Crystal & Space group & System & Method & Result \\
\hline
TaNbSi3C5 & P3m1 & +2% uniaxial strain along [1-100] & BEEF-vdW & V/N 12.2 Å^3/atom \\
Al1 Cu5 & P2/m, monoclinic & in the NiCu5 lattice & HSE12s & N(E) within ~0.2 eV of E_F 0.220 states/eV per atom \\
Au1 Mn3 N1 & P-4m2, tetragonal & - & OFR2 & net spin moment 0.00 Bohr magnetons per atom \\
Ag1 S8 Sc5 & F-43m, cubic & +1% (111) biaxial strain, out-of-plane dimension fixed & hybrid DFT (HSE06) & calculated minimum direct band gap 2.475 eV; energy relative to the unstrained structure 2.052 meV/atom; average of the two in-plane principal stresses (tension taken as positive) 1.620 GPa \\
ZrTaSTe3 & P3m1 & - & DFT-LDA & calculated band gap 0.00 eV \\
MgHCl & P63/mmc & +0.75% biaxial strain in the (11-20) plane & B3LYP & calculated minimum direct band gap 4.661 eV \\
Ag2 Ca1 Ga4 Y1 & Amm2, orthorhombic & - & DFT (PBEsol) & N(E) within ~0.2 eV of E_F 0.317 states/eV per atom \\
Br2 Pb2 Se1 & R-3m, rhombohedral & under uniaxial strain of -3.6% in the [1-100] direction & DFT-LDA & directionally averaged hole effective mass (harmonic mean) 0.495 m_e \\